aqueous [Co(CH2N5)(OH)(H2O)4]⁺ ion, octahedral, singlet, ligand bound by 1 ring N; ligand, in any protonation state: 5-aminotetrazolate | ωB97M-V/SMD//B3LYP-D4 with no outer waters (remark: a structure keeps a stray imaginary mode) | intrinsic atomic orbital charge on Co 1.43 e | intrinsic atomic orbital charge on the 5-aminotetrazolate ligand -0.57 e | mean intrinsic atomic orbital charge per water ligand 0.17 e | intrinsic atomic orbital charge on the hydroxide ligand -0.54 e | intrinsic atomic orbital charge on the most positive H 0.447 e
aqueous [Co(C6H8N3O2)(H2O)3]⁺, octahedral, quartet, ligand bound by 1 amine N, 1 carboxyl O and 1 ring N, protonated at ring N; ligand, in any protonation state: L-histidinate | ωB97M-V/SMD//B3LYP-D4 with no outer waters | intrinsic atomic orbital charge on Co 1.38 e | intrinsic atomic orbital charge on the L-histidinate ligand -0.63 e | mean intrinsic atomic orbital charge per water ligand 0.08 e | intrinsic atomic orbital charge on the most positive H 0.433 e | spin population on Co 2.77
aqueous [Co(C3H2O4)(OH)(H2O)3] complex, octahedral, singlet, ligand bound by 2 carboxyl O; ligand, in any protonation state: malonate | ωB97M-V/SMD//B3LYP-D4 with no outer waters | intrinsic atomic orbital charge on Co 1.46 e | intrinsic atomic orbital charge on the malonate ligand -1.38 e | mean intrinsic atomic orbital charge per water ligand 0.16 e | intrinsic atomic orbital charge on the hydroxide ligand -0.56 e | intrinsic atomic orbital charge on the most positive H 0.444 e